DFT results

1. low-density amorphous InGaZnO4 (5.24 g/cm³), In atom (neighbours O at 2.06, 2.15 and 2.21 Å; nearest metal In at 3.29 Å; 2.86 Å from the defect) with the most spin in its sphere at an O vacancy holding one H (charge 0; as H on metal; the missing O was bonded to 2 In and 1 Ga; nearest metals Ga at 1.9 Å, In at 2.3 Å, In at 2.4 Å, In at 2.9 Å and Ga at 3.2 Å): HSE06 on r2SCAN geometries (remark: not checked against measurements; a learned potential made the glass; this method's Ga and In couplings were 30 to 70% too small in two measured radicals; the isotropic part lacks core polarization; this form is never the stable one in HSE06) isotropic hyperfine constant A_iso of ¹¹⁵In 7090 MHz, ¹¹⁵In HFCC (smallest-magnitude principal component) 7029 MHz, ¹¹⁵In HFCC (intermediate-magnitude principal component) 7041 MHz, largest-magnitude principal value of the ¹¹⁵In hyperfine tensor 7199 MHz